When AlN with dual cation substitution by Be (8.33%) and Hf (8.33%) in the layered-hexagonal (h-BN-type) phase, layers held planar (stress-free, one quasi-random Al40Be4Hf4N48 cell) is calculated with HSE06 on r2SCAN+rVV10 geometries (remark: not checked against measurements), the energy relative to the wurtzite phase is 171.7 meV per formula unit.
When AlN with dual cation substitution by Sr (8.33%) and Zr (8.33%) in the layered-hexagonal (h-BN-type) phase, layers held planar (stress-free, one quasi-random Al40Sr4Zr4N48 cell) is calculated with r2SCAN+rVV10 (remark: not checked against measurements), the energy relative to the wurtzite phase is 262.8 meV per formula unit.
When Mn-substituted ZnO in the rocksalt structure (Mn cation-site fraction 33.3%) (stress-free, one quasi-random Zn32Mn16O48 cell) is calculated with r2SCAN+rVV10 (remark: this method missed its lab check; an electronic state is unsure; a structure has almost no gap, so the k-mesh may be too coarse), the energy relative to the wurtzite phase is 80.7 meV per formula unit.
We ran PBEsol on cubic rocksalt (B1) GaN with lithium and silicon substituting 8.33% and 16.7% of the cations, respectively (stress-free, one quasi-random Ga36Si8Li4N48 cell) (remark: the same calculation in r2SCAN+rVV10 missed its lab check) and found that its energy relative to the wurtzite phase is 697.5 meV per formula unit.
We ran r2SCAN on zinc blende GaN with Zn on 12.5% of the cation sites and W on 4.17% of the cation sites (stress-free, one quasi-random Ga40Zn6W2N48 cell) (remark: not checked against measurements) and found that its energy relative to the wurtzite phase is 4.8 meV per formula unit.
When AlN with dual cation substitution by In (16.7%) and La (16.7%) in the layered-hexagonal (h-BN-type) phase, layers held planar (stress-free, one quasi-random Al32In8La8N48 cell) is calculated with LDA (remark: not checked against measurements), the energy relative to the wurtzite phase is 294.0 meV per formula unit.
We ran LDA on layered hexagonal (held flat) AlN with Sr on 12.5% of the cation sites and Zr on 12.5% of the cation sites (stress-free, one quasi-random Al36Sr6Zr6N48 cell) (remark: not checked against measurements) and found that its energy relative to the wurtzite phase is 161.4 meV per formula unit.
When ZnO with dual cation substitution by Li (16.7%) and Sc (16.7%) in the layered-hexagonal (h-BN-type) phase, layers held planar (stress-free, one quasi-random Zn32Li8Sc8O48 cell) is calculated with r2SCAN (remark: not checked against measurements), the energy relative to the wurtzite phase is 27.0 meV per formula unit.
We ran r2SCAN on layered hexagonal (held flat) GaN with Fe on 4.17% of the cation sites (stress-free, one quasi-random Ga46Fe2N48 cell) (remark: not checked against measurements) and found that its energy relative to the wurtzite phase is 476.1 meV per formula unit.
We ran r2SCAN+rVV10 on ZnO with dual cation substitution by Li (4.17%) and B (4.17%) in the layered-hexagonal (h-BN-type) phase, layers held planar (stress-free, one quasi-random Zn44Li2B2O48 cell) (remark: not checked against measurements) and found that its energy relative to the wurtzite phase is 119.9 meV per formula unit.
When sphalerite-structure ZnO:(Na,Y) with 16.7 at.% Na and 16.7 at.% Y relative to all cations (stress-free, one quasi-random Zn32Na8Y8O48 cell) is calculated with PBEsol (remark: not checked against measurements), the energy relative to the wurtzite phase is 24.6 meV per formula unit.
We ran r2SCAN on cubic rocksalt (B1) GaN with magnesium and tungsten substituting 6.25% and 2.08% of the cations, respectively (stress-free, one quasi-random Ga44Mg3WN48 cell) (remark: the same calculation in r2SCAN+rVV10 missed its lab check) and found that its energy relative to the wurtzite phase is 813.7 meV per formula unit.